| formula | case | theory | remark | ionisation energy [eV] |
|---|---|---|---|---|
| BiSbTe3 | atomically thin sheet, uniaxial ΔL/L_0 = -1.5% along the in-plane direction orthogonal to a shortest lattice vector | PBE+D4 | - | 5.1 |
| GeInSbTe4 | sheet | WC | doubtful | 5.2 |
| WMoS4 | sheet | r²SCAN | - | 6.0 |
| PbTiBr6 | atomically thin sheet, ε = +3.2% along the shortest lattice translation, zero transverse strain | PBEsol | - | 6.7 |
| MoTe2 | atomically thin sheet | PBE | - | 4.9 |
| SnO2 | atomically thin sheet | PBE | - | 8.3 |